orthorhombic Au2Cu3Zn3 [Pmmm], neutral zinc-on-gold antisite defect, 32-atom cell, from the pure elements by DFT-PBEsol → formation enthalpy 0.31 eV